Calculated properties

Calculations on Cs2AgCl7 in I4/mmm with GW (G0W0 from HSE06) yield a computed energy gap of 3.0 eV.
With HSE06 hybrid DFT, we obtain for rhombohedral perovskite lanthanum gallium oxide (uniaxial strain ∥ [0001]: -2%) a computed energy gap of 5.5 eV. As measured, unstrained LaGaO3 (orthorhombic perovskite, Pnma) has a band gap of 4.4 eV.
Calculations on NiCu2Pt in P4/mmm with WC yield a computed energy gap of 0.0 eV.
With HSE06+D3(BJ), we obtain for GaBr2 in C2/m a computed energy gap of 3.4 eV.
Calculations on montroydite (HgO) in Pnma with HSE06+D3(BJ) yield a computed energy gap of 2.6 eV. In the lab, it shows a band gap of 1.9 eV (montroydite).
With HSE06 hybrid DFT, we obtain for RuAl3 in Pmmn (on the lattice of AgAl3) a computed energy gap of 0.0 eV.
With LDA (VWN), we obtain for BeMgSn2As4 in I-42m (remark: doubtful: the gap is so narrow that the bands may be crossed or inverted) a computed energy gap of 0.1 eV.
Calculations on ZrTiHfS6 in Cm with DD-r2SCANH yield a computed energy gap of 1.3 eV.
With HSE12, we obtain for InGa2P2As in I-4m2 a computed energy gap of 1.9 eV.
With rev-vdW-DF2, we obtain for Sn8S3SeTe4 in R-3m a computed energy gap of 0.0 eV.
With HSE06 hybrid DFT, we obtain for Sc2InN3 in Immm (+1% uniaxial strain along [100]) a computed energy gap of 2.3 eV.
With r2SCANh, we obtain for HgN2 in C2/m a computed energy gap of 1.2 eV.